Calculated properties

r2SCAN+rVV10 gives the etch step PF3(g) → F (on 1 Si) + PF2 (on 1 Si), with the surface's Si-Si and Si-Si parted, and Si-Si formed (PF3 breaking its P-F bond) on Si(111)-(2×2) adatom and rest-atom structure, clean (surface area of 1.54 nm² per cell) a fluorine-phosphorus distance in the transition-state geometry, for the bond that breaks of 2.06 Å and a lower bound on the imaginary frequency of the transition state of 256 cm-1.

r2SCAN+rVV10 gives a free-standing (100) film of 6 cation layers cut from rutile (P42/mnm) GeO2 (2×2 cell, with 3 HF taken up on each face per 51 Å² cell) (remark: not checked against measurements; sensitive to the arrangement of H) an average bond length d of OH with 2 cation neighbors on the lower-vacuum-level side of 1.91 Å and an average partial charge (Bader) on OH attached to 2 cations on the face where the vacuum level is lower of -0.59 e.

HSE predicts that Nb on Al's site in Ga3AlP4 (space group P-43m) (an ordered alloy) (remark: less sure for a partly filled d or f shell; a charge may not be stable) has a (2+/+) double donor level above the valence band of 0.12 eV, a (2+/+) double donor level below the conduction band of 2.17 eV, a (0/−) acceptor level above the valence band of 2.24 eV and a (0/−) acceptor level below the conduction band of 0.05 eV.

HSE06 band edges on the r2SCAN+rVV10 line-up predicts that a polar o-phase (Pca21) Hf0.5Zr0.5O2 (111) layer between two grounded Ir (111) contacts (6 cation planes thick, ordered alloy, fcc Ir strained to fit the film, abrupt single-domain model, polarization counted from cubic fluorite, with 1/2 H added for each outermost cation at its top interface, polarized away from the top interface) (remark: this method missed its lab check) has an EC − EF at the interface that the polarisation points away from of 2.63 eV, a conduction-band offset from the electrode Fermi level (P toward the interface) of 2.71 eV, a Schottky barrier for holes ΦBp (P away from the contact) of 3.10 eV and a hole injection barrier at the electrode to which the polarization points of 3.02 eV.

rev-vdW-DF2//r2SCAN+rVV10 gives the etch step (*Ge)2GeH2 → the surface without it + GeH2(g) (GeH2 leaving; once the site has reacted with 1 H2) on Ge(111), with one H on each top Ge atom (1.25 nm² cell) (remark: r2SCAN+rVV10 missed its lab check on barriers; a lower path may exist; includes the relief of any strain from the step before; no saddle was found) an Ea of 2.78 eV.

HSE06 at r2SCAN's lattice predicts that the vacancy-H pair (V_O–H_i) in α-beryllium oxide (charge -1, Cs symmetry, local vibrational mode: the highest of 3) has a harmonic vibrational wavenumber of 2379 cm-1.

HSE gives an Os dopant on a Mg site (Os_Mg) in rock-salt magnesium oxide (charge -1, spin 1/2, about D4h symmetry, nucleus: Os with 6 O at 2.19 to 2.43 Å, part of the defect and with the most spin) (remark: transition-metal guests' couplings missed their lab check; much of the isotropic part may be the PAW potential's error; the PAW potential made test molecules' isotropic parts too large; the orbital term is left out, and may be large; the isotropic part lacks core polarization; in a test radical the isotropic part was over 25% off the all-electron value) a principal ¹⁸⁹Os hyperfine coupling constant (smallest in magnitude) of 833 MHz, an osmium-189 hyperfine tensor eigenvalue with the second-largest absolute value of 833 MHz and a strongest principal component of the osmium-189 hyperfine interaction of 967 MHz.

PBE0-D3(BJ)/SMD//B3LYP-D4 predicts that the attack of HF(aq) that breaks the Si–N bond of Si(NH2)3-NH2 (a cluster representing silicon nitride) (with 6 extra explicit water molecules and 1 M etchant, via an associative route) (remark: this method missed its lab check; ωB97M-V's Si-N barriers are far below those from measured etch rates) has a ΔG‡(25 °C, largest rise from reactants or any earlier minimum) of 28.2 kJ mol⁻¹ and a log₁₀(k_TST/s⁻¹) per bond (25 °C, [etchant] = 1 M) of 7.8.